First-principles data

Within r2SCAN, RbNaPtH6 (space group P312) is found to have a V/N of 15.6 Å^3/atom.